Computed values

BiTeCl [P6₃mc, #186], sheet, 3 layers by PW91 (remark: doubtful) -> ionization potential 6.9 eV
ordered Zr₀.₅Hf₀.₅O₂ [I4̄m2, #119], neutral Hf vacancy, 30-atom cell, from the pure elements by DFT-PBEsol -> defect formation energy 18.3 eV